Calculated properties

initially bare Au(100), after adsorbing 0.7 F per nm², 1.34 nm² cell by RPBE//r2SCAN+rVV10 (remark: r2SCAN+rVV10 missed its lab check on level shifts) => electron work function 5.12 eV, ΔΦ relative to the unmodified surface 0.27 eV
Al<sub>2</sub>Sc [Fd-3m], freestanding 1.83 nm thick membrane with (100) surface orientation, made, 19-layer slab, Al-terminated on both sides by PBEsol on rescaled r2SCAN geometries (remark: this method missed its lab check on elements' work functions) => Φ 4.30 eV
titanium [P6<sub>3</sub>/mmc], freestanding 2.9 nm thick membrane with (10-11) surface orientation, made, 26 atomic layers thick, outermost Ti layer on each side 0.37 Å from the subsurface layer before relaxation by r²SCAN (remark: this method missed its lab check on elements' work functions; magnetic here, unlike the bulk, perhaps spuriously) => Φ 4.00 eV
Nb3Al [Pm-3n], free-standing 1.02 nm diameter [100] nanowire, 24 atoms per repeat, as Al6Nb18 by RPBE on rescaled r2SCAN geometries (remark: this method missed its lab check on elements' work functions) => Φ 3.78 eV
O adsorbed on clean Ir(100), coverage 6.8 nm⁻², A = 1.18 nm² per surface cell by r2SCAN+rVV10 (remark: this method missed its lab check on level shifts) => electron work function 6.42 eV, ΔΦ relative to the unmodified surface 0.68 eV
one Pb atom on suspended single-layer 1T-TiS<sub>2</sub> with a closest-spaced pair of V_S, one per face, adatom binding site, substrate supercell of 46 atoms by r2SCAN+rVV10 => work function of the face carrying the atom 5.24 eV
vanadium disilicide [P6<sub>2</sub>22], free-standing [0001] NW (diameter 0.61 nm), V<sub>5</sub>Si<sub>10</sub> per period, 15 atoms in total by PBEsol on rescaled r2SCAN geometries (remark: this method missed its lab check on elements' work functions; partly reconstructed from the ideal cut) => Φ 4.77 eV
zirconium trialuminide [I4/mmm], free-standing [110] NW (diameter 0.48 nm), D0_23, 6-atom axial repeat (Al<sub>4</sub>Zr<sub>2</sub>) by PBEsol on rescaled r2SCAN geometries (remark: this method missed its lab check on elements' work functions) => Φ 3.96 eV